Formula & Symmetry & experimental value & Theory & Calculated VBM–CBM gap [eV] \\
\hline
SrAgBi2 & I4/mmm & - & r2SCAN+rVV10 & 0.00 \\
rhombohedral LiAuCl2 & R-3m & - & HSE06 & 3.97 \\
tetragonal AlPO4 & I-4 & AlPO4 (phase not stated): optical gap = 8.1 eV & r2SCAN0 & 8.77 \\
orthorhombic Tl2InBr3 & Cmcm & - & an optimally tuned hybrid with spin-orbit coupling & 2.67 \\